Mg (single atom) / free-standing pristine 1L GaSe by HSE06+rVV10 on r²SCAN+rVV10 geometries (remark: the same calculation in r2SCAN+rVV10 missed its lab check) => binding energy (at its deepest site, against the free atom, positive if bound) 0.41 eV, energy relative to the free atom (at the transition state for passing through) 1.51 eV
one cadmium atom on a free-standing graphene sheet with a double-vacancy defect by HSE06+rVV10 on r²SCAN+rVV10 geometries (remark: the same calculation in r2SCAN+rVV10 missed its lab check) => binding energy (at its deepest site, against the free atom, positive if bound) 1.29 eV, energy relative to the free atom (at the transition state for passing through) 0.93 eV, energy relative to an adatom on the pristine sheet (at its deepest site) -1.11 eV, energy relative to an adatom on the pristine sheet (at the transition state for passing through) 1.11 eV
Cu (Fm3̄m), F_Cu-O_i pair, 108-site supercell, 3.26 Å apart, sharing 1 host neighbour, O beside 6 Cu by RPBE on rescaled r²SCAN geometries (remark: not checked against measurements; the interaction reaches far, so further shells and periodic images may matter) => binding energy (positive if they attract) 0.058 eV
one Cs atom on free-standing graphene with a divacancy whose 4 rim atoms each carry one H by r²SCAN+rVV10 (remark: this method missed its lab check) => binding energy (at its deepest site, against the free atom, positive if bound) 1.89 eV, energy relative to the free atom (at the transition state for passing through) 6.37 eV, energy relative to bulk Cs (at its deepest site) -1.12 eV, energy relative to bulk Cs (at the transition state for passing through) 7.15 eV, energy relative to an adatom on the pristine sheet (at its deepest site) -0.15 eV, energy relative to an adatom on the pristine sheet (at the transition state for passing through) 8.12 eV
one palladium atom on an unsupported, defect-free monolayer of 1H-MoSe₂ by r²SCAN+rVV10 (remark: this method missed its lab check) => binding energy (at its deepest site, against the free atom, positive if bound) 2.49 eV, energy relative to the free atom (at the transition state for passing through) 0.85 eV, energy relative to bulk Pd (at its deepest site) 1.95 eV, energy relative to bulk Pd (at the transition state for passing through) 5.29 eV
single Co atom on a freestanding h-BN sheet, one layer thick, with a divacancy by r²SCAN+rVV10 (remark: this method missed its lab check) => binding energy (at its deepest site, against the free atom, positive if bound) 7.65 eV, energy relative to the free atom (at the transition state for passing through) -7.49 eV, energy relative to bulk Co (at its deepest site) -2.75 eV, energy relative to bulk Co (at the transition state for passing through) -2.59 eV, energy relative to an adatom on the pristine sheet (at its deepest site) -6.89 eV, energy relative to an adatom on the pristine sheet (at the transition state for passing through) -6.73 eV
one zinc atom on an unsupported, defect-free monolayer of 1H-WS₂ by RPBE on r²SCAN+rVV10 geometries (remark: the same calculation in r2SCAN+rVV10 missed its lab check) => binding energy (at its deepest site, against the free atom, positive if bound) -0.13 eV, energy relative to the free atom (at the transition state for passing through) 7.38 eV
one Na atom on free-standing monolayer 1T-PtS2 with one S vacancy in the upper face by rev-vdW-DF2 on r²SCAN+rVV10 geometries (remark: the same calculation in r2SCAN+rVV10 missed its lab check) => binding energy (at its deepest site, against the free atom, positive if bound) 2.32 eV, energy relative to the free atom (at the transition state for passing through) 0.91 eV, energy relative to an adatom on the pristine sheet (at its deepest site) -0.63 eV, energy relative to an adatom on the pristine sheet (at the transition state for passing through) 2.59 eV
single niobium adatom on a suspended pristine graphene membrane by HSE06+rVV10 on r²SCAN+rVV10 geometries (remark: the same calculation in r2SCAN+rVV10 missed its lab check) => binding energy (at its deepest site, against the free atom, positive if bound) 1.20 eV, energy relative to the free atom (at the transition state for passing through) 6.01 eV
Ti (single atom) / free-standing pristine 1L GaS by HSE06+rVV10 on r²SCAN+rVV10 geometries (remark: the same calculation in r2SCAN+rVV10 missed its lab check; a lower state that displaces an atom of the sheet isn't counted) => binding energy (at its deepest site, against the free atom, positive if bound) 1.85 eV
one Nb atom on free-standing pristine monolayer InSe by RPBE on r²SCAN+rVV10 geometries (remark: the same calculation in r2SCAN+rVV10 missed its lab check; a lower state that displaces an atom of the sheet isn't counted) => binding energy (at its deepest site, against the free atom, positive if bound) 3.07 eV
one Cr adatom on free-standing monolayer 1H-MoS₂ carrying a columnar O double substitution of S by r²SCAN+rVV10 (remark: this method missed its lab check) => binding energy (at its deepest site, against the free atom, positive if bound) 1.52 eV, energy relative to bulk Cr (at its deepest site) 2.23 eV, energy relative to an adatom on the pristine sheet (at its deepest site) -0.15 eV
one Zr atom on free-standing monolayer 1H-MoS2 with a 21.8° tilt boundary of pentagons and heptagons, with S-S bonds by rev-vdW-DF2 on r²SCAN+rVV10 geometries (remark: the same calculation in r2SCAN+rVV10 missed its lab check) => binding energy (at its deepest site, against the free atom, positive if bound) 8.21 eV, energy relative to the free atom (at the transition state for passing through) -6.52 eV, energy relative to an adatom on the pristine sheet (at its deepest site) -4.81 eV, energy relative to an adatom on the pristine sheet (at the transition state for passing through) -3.12 eV
one In atom on unsupported monolayer 1H-MoS₂ with a 21.8° tilt boundary of pentagon-heptagon pairs, S-S bonded by RPBE on r²SCAN+rVV10 geometries (remark: the same calculation in r2SCAN+rVV10 missed its lab check) => binding energy (at its deepest site, against the free atom, positive if bound) 1.76 eV, energy relative to the free atom (at the transition state for passing through) 0.68 eV, energy relative to an adatom on the pristine sheet (at its deepest site) -1.09 eV, energy relative to an adatom on the pristine sheet (at the transition state for passing through) 1.35 eV
1T-PtS₂ monolayer, free-standing, with one top-side S point vacancy and one Pd atom by r²SCAN+rVV10 (remark: this method missed its lab check) => binding energy (at its deepest site, against the free atom, positive if bound) 4.76 eV, energy relative to the free atom (at the transition state for passing through) -0.99 eV, energy relative to bulk Pd (at its deepest site) -0.32 eV, energy relative to bulk Pd (at the transition state for passing through) 3.45 eV, energy relative to an adatom on the pristine sheet (at its deepest site) -2.05 eV, energy relative to an adatom on the pristine sheet (at the transition state for passing through) 1.72 eV
one iron atom on a suspended hexagonal BN single layer with a four-atom nanopore centred on a missing B site, its three neighbours also missing by r²SCAN+rVV10 (remark: this method missed its lab check) => binding energy (at its deepest site, against the free atom, positive if bound) 2.78 eV, energy relative to bulk Fe (at its deepest site) 2.10 eV, energy relative to an adatom on the pristine sheet (at its deepest site) -2.39 eV
single iron adatom on suspended monolayer HfSe₂ (1T polytype) without defects by rev-vdW-DF2 on r²SCAN+rVV10 geometries (remark: the same calculation in r2SCAN+rVV10 missed its lab check) => binding energy (at its deepest site, against the free atom, positive if bound) 3.67 eV, energy relative to the free atom (at the transition state for passing through) -1.74 eV
one titanium atom on free-standing monolayer 1H-WS₂ with oxygen in place of one sulfur of the upper face by RPBE on r²SCAN+rVV10 geometries (remark: the same calculation in r2SCAN+rVV10 missed its lab check) => binding energy (at its deepest site, against the free atom, positive if bound) 2.30 eV, energy relative to the free atom (at the transition state for passing through) 1.25 eV, energy relative to an adatom on the pristine sheet (at its deepest site) -0.76 eV, energy relative to an adatom on the pristine sheet (at the transition state for passing through) 2.79 eV
single rhenium adatom on suspended monolayer PtS₂ (1T polytype) without defects by RPBE on r²SCAN+rVV10 geometries (remark: the same calculation in r2SCAN+rVV10 missed its lab check; may not be converged; a second code binds it more weakly) => binding energy (at its deepest site, against the free atom, positive if bound) 4.32 eV, energy relative to the free atom (at the transition state for passing through) -2.59 eV
one Bi atom on free-standing monolayer 1H-MoS2 with two S vacancies, one in each face and as close as they can be by rev-vdW-DF2 on r²SCAN+rVV10 geometries (remark: the same calculation in r2SCAN+rVV10 missed its lab check) => binding energy (at its deepest site, against the free atom, positive if bound) 2.79 eV, energy relative to the free atom (at the transition state for passing through) 1.73 eV, energy relative to an adatom on the pristine sheet (at its deepest site) -2.39 eV, energy relative to an adatom on the pristine sheet (at the transition state for passing through) 2.14 eV
one Mg atom on free-standing monolayer GaS with one S vacancy in the upper face by rev-vdW-DF2 on r²SCAN+rVV10 geometries (remark: the same calculation in r2SCAN+rVV10 missed its lab check; a lower state that displaces an atom of the sheet isn't counted) => binding energy (at its deepest site, against the free atom, positive if bound) 0.57 eV, energy relative to an adatom on the pristine sheet (at its deepest site) -0.40 eV
one Ti atom on an unsupported 1H-MoS₂ monolayer in which a single Mo is replaced with Re by HSE06+rVV10 on r²SCAN+rVV10 geometries (remark: the same calculation in r2SCAN+rVV10 missed its lab check; a lower state that displaces an atom of the sheet isn't counted) => binding energy (at its deepest site, against the free atom, positive if bound) 2.74 eV, energy relative to an adatom on the pristine sheet (at its deepest site) -0.52 eV
one iron atom on an unsupported, defect-free monolayer of 1H-NbS₂ by rev-vdW-DF2 (remark: the same calculation in r2SCAN+rVV10 missed its lab check) => binding energy (at its deepest site, against the free atom, positive if bound) 4.71 eV, energy relative to the free atom (at the transition state for passing through) -2.39 eV, energy relative to bulk Fe (at its deepest site) 0.32 eV, energy relative to bulk Fe (at the transition state for passing through) 2.64 eV
Al (Fm3̄m), Ti_Al-O_i pair, 108-site supercell, 2.04 Å apart, sharing 3 host neighbours, O beside 3 Al by DFT-r2SCAN (remark: not checked against measurements; the interaction reaches far, so further shells and periodic images may matter) => binding energy (positive if they attract) -0.166 eV